Task: estimate the r2SCAN ΔSCF on r2SCAN+rVV10 geometries result for a surface Cu atom (bonded to 9 Cu, and to Al of the adsorbate; level with the adsorbate-free surface's top heavy atom; one of 2 alike) beside the adsorbed product of the step AlCl3 → AlCl2* + Cl* on bare Cu(111) (coverage 1.14 per nm²) (remark: its lab check passed, but had no case like this; the product may have lower forms).
Answer: Cu 2p3/2 core-level binding energy (CLBE, Fermi-level reference, aligned to one measured peak) 932.99 eV, Cu 2p3/2 relative binding energy (substrate line set to zero) 0.19 eV, Cu 2p3/2 BE shift from the substrate line (initial-state part only) 0.22 eV and Cu 2p3/2 XPS shift due to final-state effects, measured from the substrate's own peak -0.03 eV